First-principles data

At the PBEsol level, orthorhombic ordered InP0.75As0.25 [Amm2] shows a lattice constant a of 4.193 Å, a lattice constant b of 8.384 Å and a lattice constant c of 11.84 Å.

At the PBEsol level, orthorhombic intermetallic Ti2Pd3 [Cmcm] shows a density of states within about 0.4 eV of the Fermi level of 0.895 states/eV per atom.

According to PBEsol+D3(BJ), trigonal lithium copper chloride LiCuCl2 [P3m1] has a computed smallest direct gap of 0.973 eV.

According to PBE0@PBE, rhombohedral BiSbSeTe2 [R3m] has a computed band gap of 0.50 eV.

At the SevenNet-l3i5 (machine-learned potential) level, the (11-20) surface of rhombohedral ordered In0.4Ga0.4Al0.2As [R3m] (6.3 Å film) shows a surface energy of 0.50 J/m2.

According to HSE06, rhombohedral Mn2NF [R-3m] (remark: not the ground state) has a largest spin moment on one atom of 3.752 μB.

At the PBEsol level, the (110) surface of chalcopyrite copper thiogallate [I-42d] (7.5 Å film) shows a surface energy of 0.55 J/m2.

According to MACE-MPA-0+D3(BJ) (machine-learned potential), the (010) surface of alpha-HAlO2 (4.3 Å film) has a surface energy of 1.79 J/m2. In the lab, HAlO2 (boehmite, Cmcm) shows a mean surface energy of 0.5 J/m² (surface enthalpy).

According to r²SCAN, Mg substituting for Cr in NaCrSe2 [R-3m] (25% Mg) (remark: doubtful: the moment doesn't fit the electron count, so bands are partly filled on this k-mesh) has a net spin moment of the cell of 8.298 μB and a largest spin moment on one atom of 2.940 μB.

At the r²SCAN level, orthorhombic ordered Sn0.25Ge0.5Si0.25 [I2_12_12_1] shows an energy of formation of 0.07 eV/atom.

According to PBEsol, Cu substituting for Al (site 2 of 3) in NbTaAl6 [Cmmm] (1 in 24) has a density of states within about 0.4 eV of the Fermi level of 0.250 states/eV per atom.

According to r²SCAN, the (11-20) surface of rhombohedral ordered Sn0.5Ge0.5 [R-3m] (4.4 Å film, hydrogen-capped) has an electron affinity of 3.52 eV.

At the PBE level, orthorhombic Rb2CdI3Cl [Immm] (remark: doubtful: the cell and its end members may not have kept one structure) shows an energy of mixing from Rb2CdCl4 and Rb2CdI4 in the I4/mmm structure of 0.604 meV/atom.

According to PBEsol, a neutral Au vacancy in AuSb2 [Pa-3] (24-atom cell, Au-rich) (remark: doubtful: it includes the strain energy of another functional's geometry) has a defect formation energy of 1.45 eV.

At the r²SCAN+rVV10 level, the (10-10) surface of rhombohedral intermetallic MoIr [R-3m] (3.9 Å film) (remark: doubtful: it includes the strain energy of another functional's geometry) shows a surface energy of 3.22 J/m2.

At the PBEsol level, the (11-20) surface of hexagonal tantalum niobium nitride TaNb2N3 [P-6m2] (7.3 Å film) shows a surface energy of 3.28 J/m2.